Pca2_1 HfO2 (001) slab in vacuum (8 cation layers), 26 Å² surface cell, each face with 2 O replaced at 2 F per O, polar along [001], faces identified by polarization as cut by r2SCAN+rVV10 (remark: not checked against measurements; the film left that phase as it relaxed, and what it became depends on the search) -> expansion (+) or contraction (−) of the 1–2 cation layer spacing relative to bulk (numbering starts at the face the polarization points toward) 11.6 %, expansion (+) or contraction (−) of the 2–3 cation layer spacing relative to bulk (numbering starts at the face the polarization points toward) -8.5 %, expansion (+) or contraction (−) of the 3–4 cation layer spacing relative to bulk (numbering starts at the face the polarization points toward) 12.0 %, expansion (+) or contraction (−) of the 4–5 cation layer spacing relative to bulk (numbering starts at the face the polarization points toward) -8.8 %, expansion (+) or contraction (−) of the 5–6 cation layer spacing relative to bulk (numbering starts at the face the polarization points toward) 12.0 %, expansion (+) or contraction (−) of the 6–7 cation layer spacing relative to bulk (numbering starts at the face the polarization points toward) -8.4 %